| Crystal | Space group | Theory | Remark | me* [m_e] |
|---|---|---|---|---|
| CuIn3P2Te2 | P-4m2 | r2SCAN | doubtful: the gap is so narrow that the bands may be inverted | 0.04 |